Calculated properties

According to optB88-vdW, a Cl atom occupying a Te lattice site (site 1 of 2) in ordered SnS0.5Se0.5Te [P3m1] (1 out of 8) has a near-Fermi-level density of states (DOS, window half-width ≈ 0.4 eV) of 0.347 states/eV per atom.

According to r2SCAN, ordered Hf0.5Zr1.5NbN3 [P-6m2] has an a-axis lattice constant of 3.098 Å and a unit-cell edge length c of 16.57 Å.

At the LDA level, Pb substituting for Bi (site 1 of 3) in BiTe [P-3m1] (1 in 18) (remark: doubtful: it includes the strain energy of another functional's geometry) shows a substitution energy E_sub of -0.09 eV.

At the PBE level, the (010) facet of MnP-type PdSn (8.0 Å slab) shows a surface formation energy of 0.98 J m⁻².

According to PBE, Zr substituting for Ti (14-fold site) in Ti5Nb [P6/mmm] (1 in 30) has a substitution energy E_sub of 0.21 eV.

According to PBE, GaAl2 [C2/m] has a volume per atom of 17.2 Å3/atom.

According to AM05, a Ti atom occupying a Nb lattice site in Nb2CN [R-3m] (7.14% Ti substitution) has a near-Fermi-level density of states (DOS, window half-width ≈ 0.4 eV) of 0.332 states/eV per atom.

At the LAK level, the (110) facet of NaCl-type MgSe (7.8 Å slab) shows an electron affinity of 3.51 eV.

At the LDA level, the (010) facet of herzenbergite (SnS) (4.0 Å slab) shows an IP of 5.20 eV. In experiments on SnS (Pnma), the ionisation energy is 4.71 eV (single crystal, 300 K, XPS).

According to PBEsol, a Mg atom occupying an Y lattice site in YScIn2N4 [Pmmm] (1 out of 4) has an a-axis lattice constant of 3.273 Å, a b-axis lattice constant of 4.633 Å, a unit-cell edge length c of 6.575 Å, an average bond length at the dopant site (6 nearest neighbors) of 2.332 Å and a ΔV_atom/V_atom of -2.006 %.

At the PBE level, Ca3NP [Pnma] shows a formation energy from the elements of -1.05 eV/atom.

According to r2SCAN+D3(BJ), a Ru atom occupying a Ga lattice site (site 1 of 4) in ordered In0.25Ga0.5Al0.25As [R3m] (1 out of 12) (remark: doubtful: it includes the strain energy of another functional's geometry) has a substitution energy E_sub of 2.27 eV.